DFT results

Within DFT-LDA, C49 TiSi2 (001) [#63] (7.1 Å film) is found to have a workfunction of 4.66 eV. As measured, TiSi2 (Fddd) has a work function of 3.95 eV.
Within DFT (PBEsol), the (100) surface of hafnium titanium nitride (HfTiN) [#65] (7.0 Å film) is found to have a workfunction of 3.65 eV.
Substitutional As on the S site (As_S) in a sheet of PtSSe (12.5% As) was studied in optB88-vdW (remark: doubtful), where its workfunction equals 5.84 eV.
The (001) surface of iron titanium sulfide (FeTi2S4) [#12] (5.0 Å film) was studied in DFT-LDA (remark: doubtful), where its workfunction equals 5.31 eV.
The (11-20) surface of ScTaC2 [R-3m] (4.8 Å film) was studied in DFT (PBE), where its workfunction equals 3.89 eV.
Within DFT (PBEsol), substitutional Sn on the In site (Sn_In) in a sheet of indium telluride (InTe) (1 in 18) is found to have a workfunction of 4.19 eV.
Within r2SCAN meta-GGA, the (100) surface of titanium silicide (TiSi) [#65] (9.0 Å film) is found to have a workfunction of 3.88 eV.
A two-dimensional (2D) nanosheet of HfSeTe was studied in DFT (PBEsol), where its workfunction equals 4.82 eV.
A two-dimensional (2D) nanosheet of tin copper oxide (SnCuO2) [#99] (1 layer) was studied in PBE+D3(BJ), where its workfunction equals 5.06 eV.
Within PBE+D3(BJ), a two-dimensional (2D) nanosheet of niobium tungsten sulfide (NbWS4) [#8] (2 layers) is found to have a workfunction of 5.91 eV.
Within RPBE+D3, the (100) surface of strontium tin phosphide (SrSnP) [#129] (10.8 Å film) is found to have a workfunction of 3.39 eV.
Within r²SCAN+SOC, a (100) slab of palladium gallium antimonide (Pd2GaSb) (about 7 Å thick (on the ordered crystal's own axes), with Bi for the outermost Sb) is found to have a workfunction of 4.34 eV.
Within optB86b-vdW, B2 ScCu (110) (9.2 Å film) is found to have a workfunction of 3.72 eV.
A (111) slab of Ni3Fe intermetallic (about 10 Å thick, with Pt for the outermost Ni) was studied in DFT (PBE), where its workfunction equals 5.36 eV.
The (110) surface of TiMnZnPb intermetallic [#25] (9.4 Å film) was studied in DFT (PBE) (remark: doubtful), where its workfunction equals 4.03 eV.
Within DFT (PBE), the (100) surface of yttrium nickel silicide (YNiSi3) [#65] (5.8 Å film) is found to have a workfunction of 4.32 eV.
Within r2SCAN meta-GGA, D019 MoCo3 (0001) [#194] (6.1 Å film) (remark: doubtful) is found to have a workfunction of 4.95 eV.
Within DFT (PBEsol), the (001) surface of tetragonal WSi2 [I4/mmm] (7.9 Å film) is found to have a workfunction of 4.56 eV. Experimentally, WSi2 (I4/mmm) has a work function of 4.7 eV (approximate mid-value of reported values).
Within DFT (PBEsol), the (11-20) surface of HfZrN2 [P-6m2] (7.9 Å film) is found to have a workfunction of 3.81 eV.
Within DFT (PBEsol), a two-dimensional (2D) nanosheet of RhAsI [#156] (2 layers) (remark: doubtful) is found to have a workfunction of 4.60 eV.
Within DFT (PBE), rock-salt LaSb (001) [#225] (9.8 Å film) is found to have a workfunction of 3.70 eV.
The (100) surface of titanium nickel silicide (TiNiSi) [#129] (9.0 Å film) was studied in DFT-LDA, where its workfunction equals 4.17 eV.
A (11-20) slab of As (about 10 Å thick, with P for the outermost As) was studied in r²SCAN+rVV10 (remark: doubtful), where its workfunction equals 5.15 eV.
anti-NiAs-type NbN (11-20) (4.5 Å film) was studied in r2SCAN meta-GGA, where its workfunction equals 3.99 eV. In the lab, NbN (phase not stated) shows a work function of 3.92 eV.